compound, symmetry, case, theory, remark, result, lab value
Hf3V3Ag4, No. 38, -, DFT (r2SCAN), -, theoretical bandgap energy 0.00 eV, -
ZnWN2, P63/mmc, "(11-20) surface, 4.3 Å film", DFT (LDA), -, electron affinity 4.36 eV, -
TaFe2Al, No. 123, "neutral tantalum-on-aluminum antisite defect (Ta_Al), 32-site supercell, all Δμ = 0 relative to the elemental phases", PET-OMat-S (machine-learned potential), -, formation enthalpy 0.75 eV, -
Ti4Ni7Ge6, No. 229, "zinc-for-nickel substitution (Zn_Ni) (6-fold site), 1/14 substitution", TPSS, -, DOS near EF (about ±0.4 eV) 0.866 states/eV per atom, -
fergusonite YNbO4, C2/c, "La substituting for Nb, 1 in 4", hybrid DFT (HSE06), doubtful: it includes the strain energy of another functional's geometry, substitution energy 4.25 eV, -
PtBiSb, P213, "neutral Bi-on-Pt antisite, 24-atom cell", DFT (r2SCAN), -, DOS near EF (about ±0.4 eV) 0.370 states/eV per atom, -
Sn4GeTe5, No. 79, -, PET-OMAD-S (machine-learned potential), -, C44 7.10 GPa; νH 0.273; vL (polycrystal) 3.141 km s⁻¹; aggregate shear-wave velocity VS 1.755 km s⁻¹; elastic Debye temperature θD 187.2 K, "Sn0.8Ge0.2Te (alloy, NaCl type, Fm-3m): Debye temperature = 130 K (powder, effective value for Sn atoms, cubic phase, p-type, Mössbauer recoilless fraction)"
Ta6CN5, Amm2, -, DFT (r2SCAN), -, cell volume per atom 11.5 Å³/atom, -
MgAg2TiSe4, I-4, "(100) surface, 14.8 Å film", DFT-PBEsol, -, mean NN distance 2.453 Å; film thickness t from the outermost nuclear positions 14.64 Å; minimum interatomic distance 2.301 Å, -
InGeTe3, No. 162, -, SCAN+rVV10, -, conduction-band effective mass 0.15 m_0, -
Cs2NiH4, I4/mmm, "(100) surface, 12.2 Å film", MS0, doubtful: it includes the strain energy of another functional's geometry, surface energy 0.20 J/m^2, -
Sn5S6Se4, No. 8, "aluminum-for-tin substitution (Al_Sn) (next to 6 S), 1/10 substitution", rVV10, doubtful: it relaxed to a cell whose proportions differ from the given one's by over 8%, substitution energy -0.80 eV, -
In2AlPSb2, No. 6, -, DFT (r2SCAN), -, ρ_calc 4.939 g/cm3; mean NN distance 2.586 Å; lattice parameter along the a axis 7.584 Å; unit cell dimension b 4.383 Å; c 10.74 Å; lattice angle β of the conventional cell 90.16 degrees, -
Mn2ZnC, No. 166, -, PET-OMat-S (machine-learned potential), -, ΔEf -0.10 eV atom⁻¹, -
LaPdSiGe, No. 38, -, DFT (r2SCAN), -, mean interatomic distance between silicon and its 3 nearest neighbouring atoms 2.484 Å, -
CsBrClF, No. 186, -, SevenNet-l3i5+D3(BJ) (machine-learned potential), -, ΔEf -1.58 eV atom⁻¹, -